Calculations on Al2Ga3N3As2 (space group #5) with r2SCAN (remark: doubtful) yield a directional harmonic mean hole mass ⟨1/m_h*⟩⁻¹ of 1.644 m_0. With r2SCAN+rVV10, we obtain for a germanium-on-antimony substitution (site 3 of 3) in InAl5As3Sb3 (space group #156) (1 out of 9) (remark: doubtful: it includes the strain energy of another functional's geometry) an energy of substitution of 0.6 eV. Calculations on a (1 0 0)-oriented SrMgPdGe2 surface (space group #119) (slab thickness = 6.4 Å) with r2SCAN (remark: doubtful) yield an electronic density of states near the Fermi level (within about 0.2 eV) of 0.474 states/eV per atom. With r2SCAN, we obtain for a (0 0 1)-oriented Ti3Rh2Pt2 surface (space group #12) (slab thickness = 6.3 Å) an average nearest-neighbor distance of 2.507 Å, a slab thickness between the outermost nuclei of 4.851 Å and a smallest interatomic separation of 2.426 Å. With HSE06, we obtain for Nb5Te (space group Cmmm) an electronic density of states near the Fermi level (within about 0.4 eV) of 0.545 states/eV per atom. Calculations on a sheet of TlOCl (space group Pmmn) (2 layers) with r2SCAN+rVV10 yield a calculated VBM–CBM gap of 1.3 eV. With r2SCAN, we obtain for a (10-10)-oriented YAuSi surface (space group #189) (slab thickness = 6.0 Å) a work function of 3.1 eV. Calculations on a hafnium-on-tantalum substitution (next to 5 Ru and 3 Ta) in Ta2Ru (space group #164) (1 out of 24) with HSE06 yield an electronic density of states near the Fermi level (within about 0.4 eV) of 0.299 states/eV per atom. Calculations on a (0 1 0)-oriented Cs2SnHg2Te4 surface (space group #12) (slab thickness = 9.4 Å) with HSE06 yield an electron affinity χ of 2.8 eV. Calculations on a neutral antimony monovacancy (site 4 of 5) in In3GaAlSb5 (space group #44) (30-atom cell, chemical potentials of the pure elements) with MS-PBEl (remark: doubtful: it includes the strain energy of another functional's geometry) yield an E_form of 2.4 eV. Calculations on a neutral selenium monovacancy in Cu2ZnSnSe2Te2 (space group #42) (32-atom cell, chemical potentials of the pure elements) with PBEsol yield an E_form of 1.9 eV. With r2SCAN, we obtain for a (110) film of NbPt2 (about 10 Å thick) an electronic density of states near the Fermi level (within about 0.2 eV) of 0.550 states/eV per atom.